DFT results

Crystal	Symmetry	System	Theory	Calculated E_gap [eV]	measured
TiMo3Se2Te6	P3m1	+2% uniaxial strain along [1-100]	HSE	0.00	-
Tl2MgGeS4	I-42m	-	SCAN+rVV10	0.97	-
GaSb	P63mc	on the lattice of InSb	WC	0.00	unstrained GaSb (F-43m): band gap = 0.73 eV (298 K)
SnGe2N4	Imma	(010) in-plane biaxial strain of +0.5%	rev-vdW-DF2	0.83	-